According to r²SCAN, monoclinic Ag4OF2 in C2/m has an elastic constant (C44) of 17.4 GPa, an elastic constant (C55) of 23.9 GPa, an elastic constant (C66) of 13.7 GPa, an elastic constant (C15) of 6.6 GPa, an elastic constant (C25) of 3.9 GPa and an elastic constant (C35) of 0.7 GPa.
At the r2SCAN+rVV10 level, CsLiCeS3 in P21/m shows an elastic constant (C11) of 32.1 GPa, an elastic constant (C12) of 19.4 GPa, an elastic constant (C13) of 20.6 GPa, an elastic constant (C22) of 73.3 GPa, an elastic constant (C23) of 16.1 GPa and an elastic constant (C33) of 54.1 GPa.
At the r²SCAN level, monoclinic KHC3O2 in P21/c shows an elastic constant (C11) of 21.4 GPa, an elastic constant (C12) of 17.9 GPa, an elastic constant (C13) of 15.2 GPa, an elastic constant (C22) of 37.6 GPa, an elastic constant (C23) of 23.9 GPa and an elastic constant (C33) of 56.6 GPa.
At the r²SCAN level, Sr2TaO4 in I4/mmm shows an elastic constant (C11) of 295 GPa, an elastic constant (C12) of 57.2 GPa, an elastic constant (C13) of 91.9 GPa, an elastic constant (C33) of 237 GPa, an elastic constant (C44) of 56.4 GPa and an elastic constant (C66) of 44.3 GPa.
According to r2SCAN+rVV10, monoclinic barium phosphide (Ba2P3) in P21/c has an elastic constant (C46) of 0.7 GPa.
At the r²SCAN level, orthorhombic Sc3B5O12 in Pmna shows an elastic constant (C11) of 506 GPa, an elastic constant (C12) of 108 GPa, an elastic constant (C13) of 144 GPa, an elastic constant (C22) of 383 GPa, an elastic constant (C23) of 85.2 GPa and an elastic constant (C33) of 391 GPa.
At the r²SCAN level, orthorhombic hafnium niobium boride (HfNbB2) in Amm2 shows an elastic constant (C44) of 200 GPa, an elastic constant (C55) of 197 GPa and an elastic constant (C66) of 235 GPa.
At the r²SCAN level, orthorhombic ordered W0.8125Mo0.1875 in Amm2 shows an elastic constant (C44) of 175 GPa, an elastic constant (C55) of 144 GPa and an elastic constant (C66) of 144 GPa.